Simulation summary

## AuCoS₂ in R3̄m, (101̄0) surface plane, 4.8 Å thick
PBEsol results
net magnetic moment: 0.12 μB/atom

## Ti₅Nb₃C₄ in Cm, neutral v_C (site 1 of 3), vs. pure elements, 24 atoms/cell
WC results
remark: doubtful: it includes the strain energy of another functional's geometry
formation energy: 2.82 eV

## Ge₂SiC in R3m, Ga_Si (next to 3 C and 1 Si), 12.5% Ga substitution
r2SCAN results
density of states within about 0.4 eV of the Fermi level: 0.104 states/eV per atom

## Hf₃Ta₄NbC₈ in Cm, neutral v_Ta (site 4 of 4), vs. pure elements, 48 atoms/cell
r2SCAN results
formation energy: 4.43 eV